First-principles data

Within r²SCAN+D3(BJ), TiMo3N4 (space group P3m1) is found to have a DOS within ~0.4 eV of EF of 0.393 states/eV per atom.
A neutral Fe vacancy defect (v_Fe) in hexagonal FePt3 (space group P63/mmc, no. 194) (24-atom cell) was studied in r²SCAN, where its DOS within ~0.4 eV of EF equals 0.779 states/eV per atom, its spin polarization around the Fermi energy equals -2.18 %, its net spin magnetic moment per cell equals 24.05 μ_B and its maximum spin magnetic moment on a single atom equals 3.526 μ_B.
Within HISS, the neutral C interstitial (C_i) in monoclinic CaY2Rh9 (space group C2/m, no. 12) (36-atom cell) is found to have a DOS within ~0.4 eV of EF of 0.537 states/eV per atom.
I substituting for Te in Sc2TeSe (space group R3m) (25% I) was studied in OFR2, where its DOS within ~0.4 eV of EF equals 0.623 states/eV per atom.
Within r²SCAN, Pb substituting for Ga in ZrNi4Ga (space group F-43m) (1 in 4) is found to have a DOS within ~0.4 eV of EF of 0.813 states/eV per atom.
Within GGA-PBEsol, Si incorporated on the Al sublattice (Si_Al) (14-fold site) in trigonal Ti2Co4Al3 (space group P-3m1, no. 164) (1 in 12) is found to have a DOS within ~0.4 eV of EF of 0.710 states/eV per atom, a net spin magnetic moment per cell of 4.926 μ_B and a maximum spin magnetic moment on a single atom of 0.719 μ_B.
Ni incorporated on the Co sublattice (Ni_Co) in hexagonal CeCo3B2 (space group P6/mmm, no. 191) (1 in 18) was studied in r²SCAN+rVV10+SOC, where its DOS within ~0.4 eV of EF equals 0.699 states/eV per atom.
Within HSE06, a neutral Te-on-Sb antisite defect (Te_Sb) in orthorhombic AuSbTe2 (space group Cmmm, no. 65) (32-atom cell) is found to have a DOS within ~0.4 eV of EF of 0.408 states/eV per atom.